Calculated properties

- (102)-oriented SbScTe3 surface (Pnma, #62), terminated by Te over Sc, from the bulk band edges: r2SCAN+rVV10 valence band maximum below the vacuum level 5.07 eV
- Ca3WO6 (P21/c), (001) surface, ending in O over O and CaW, from the bulk band edges: DFT (r2SCAN) valence band maximum below the vacuum level 6.29 eV
- barium gadolinium indium sulfide (Ba3GdInS6) (R-3c, #167), (11-20)-oriented surface, terminated by 2 Ba over 2 S, from the bulk band edges: r2SCAN+rVV10 valence band maximum below the vacuum level 4.33 eV
- strontium phosphide (Sr3P4) (Fdd2, #43), (100)-oriented surface, terminated by P over P and 3 Sr, from the bulk band edges: hybrid DFT (HSE06) valence band maximum below the vacuum level 3.86 eV
- (110)-oriented Cu2MgSe3SiTe surface (Cm, #8), terminated by half a layer of Mg over Se, from the bulk band edges: DFT (r2SCAN) valence band maximum below the vacuum level 5.50 eV
- scandium molybdenum oxide (Sc3MoO6) (R-3, #148), (11-20)-oriented surface, terminated by O over Sc, from the bulk band edges: r2SCAN+U valence band maximum below the vacuum level 4.83 eV
- AgInSeS (Cc), (010) surface, ending in Ag over InSeS, from the bulk band edges: hybrid DFT (HSE06) valence band maximum below the vacuum level 6.16 eV
- (10-1)-oriented α-strontium metagermanate surface, terminated by O over Sr, from the bulk band edges: hybrid DFT (HSE06) valence band maximum below the vacuum level 8.10 eV
- Sr6Sc2Al4O15 (C2), (201) surface, ending in O (out of SrAlO) over SrAl (out of SrAlO) and O, from the bulk band edges: DFT (r2SCAN) valence band maximum below the vacuum level 7.19 eV
- Sr2Fe2OSe2F2 (I4/mmm), (001) surface, ending in half a plane of Se over Sr, from the bulk band edges: hybrid DFT (HSE06) valence band maximum below the vacuum level 6.67 eV
- strontium cobalt tantalum oxide (Sr2CoTaO6) (Fm-3m, #225), (100)-oriented surface, terminated by Sr2O2 over CoTaO4, from the bulk band edges: r2SCAN+U valence band maximum below the vacuum level 4.07 eV
- (001)-oriented ordered Cd0.5Zn0.5S surface (P-4m2, #115), terminated by half a layer of Cd over S, from the bulk band edges: hybrid DFT (HSE06) valence band maximum below the vacuum level 5.92 eV
- barium scandium oxide (Ba3Sc4O9) (R-3, #148), (01-12)-oriented surface, terminated by BaO over O, from the bulk band edges: hybrid DFT (HSE06) valence band maximum below the vacuum level 4.92 eV
- (01-1)-oriented F2Ge2O3 surface (P-1, #2), terminated by F (out of OF2) over half a layer of Ge, OF (out of OF2) and O, from the bulk band edges: hybrid DFT (HSE06) valence band maximum below the vacuum level 9.11 eV
- (001)-oriented AgAsIn2Te2 surface (I-4m2, #119), terminated by half a layer of Ag over Te, from the bulk band edges: r2SCAN+rVV10 valence band maximum below the vacuum level 4.85 eV
- (100)-oriented cobalt dihydroxide surface (C2/m, #12), terminated by OH over Co, from the bulk band edges: r2SCAN+U+rVV10 valence band maximum below the vacuum level 4.13 eV
- VSbO5 (C2/c), (100) surface, ending in O over O and VSbO, from the bulk band edges: hybrid DFT (HSE06) valence band maximum below the vacuum level 9.51 eV
- barium calcium antimonide (BaCa2Sb2) (P-3m1, #164), (0001)-oriented surface, terminated by Ca over Sb, from the bulk band edges: hybrid DFT (HSE06) valence band maximum below the vacuum level 3.38 eV
- (011)-oriented NaP2S6Tb surface (P-1, #2), terminated by S over Na, from the bulk band edges: hybrid DFT (HSE06) (remark: 4f levels left out) valence band maximum below the vacuum level 6.46 eV
- barium zirconium oxide (Ba2Zr7O16) (R-3, #148), (10-11)-oriented surface, terminated by Zr over O, from the bulk band edges: DFT (r2SCAN) valence band maximum below the vacuum level 4.99 eV
- Ag3VO4 (C2/c), (11-1) surface, ending in half a plane of Ag over O, from the bulk band edges: DFT (r2SCAN) valence band maximum below the vacuum level 5.63 eV
- Er(SeO3)Cl (Pnma), (010) surface, ending in O over ErSeOCl, from the bulk band edges: hybrid DFT (HSE06) (remark: 4f levels left out) valence band maximum below the vacuum level 8.44 eV
- (010)-oriented orthorhombic calcium zirconium trioxide surface, terminated by O over Zr, from the bulk band edges: DFT (r2SCAN) valence band maximum below the vacuum level 6.32 eV
- (20-1)-oriented dirubidium tungstate surface (C2/m, #12), terminated by Rb over O, from the bulk band edges: hybrid DFT (HSE06) valence band maximum below the vacuum level 5.76 eV
- BaAu2Se2 (I41/amd), (110) surface, ending in half a plane of Au over BaSe2, from the bulk band edges: r2SCAN+rVV10 valence band maximum below the vacuum level 5.61 eV
- (11-20)-oriented hexagonal strontium nickelate surface (P6_3/mmc, #194), terminated by O over SrNiO, from the bulk band edges: r2SCAN+U valence band maximum below the vacuum level 6.50 eV
- tantalum platinum sulfide (Ta2Pt3S8) (Pbam, #55), (110)-oriented surface, terminated by Pt over S, S and Ta, from the bulk band edges: hybrid DFT (HSE06) valence band maximum below the vacuum level 5.86 eV
- magnesium tantalum oxide (Mg2Ta2O7) (P-1, #2), (001)-oriented surface, terminated by half a layer of O over O and Mg, from the bulk band edges: hybrid DFT (HSE06) valence band maximum below the vacuum level 8.67 eV
- (100)-oriented H4K5NS17Sn5Zn4 surface (I-4m2, #119), terminated by S over 2 K, Sn and ZnS5, from the bulk band edges: hybrid DFT (HSE06) valence band maximum below the vacuum level 5.51 eV
- HfSiO4 (I41/amd), (101) surface, ending in Hf over 2 O, from the bulk band edges: DFT (r2SCAN) valence band maximum below the vacuum level 6.47 eV
- copper gold fluoride (CuAu2F8) (P2_1/c, #14), (001)-oriented surface, terminated by half a layer of Au2F6 over F, from the bulk band edges: hybrid DFT (HSE06) valence band maximum below the vacuum level 9.90 eV
- C20H12FeN8Pd (P-1), (001) surface, ending in 2 H over N, from the bulk band edges: hybrid DFT (HSE06) valence band maximum below the vacuum level 5.78 eV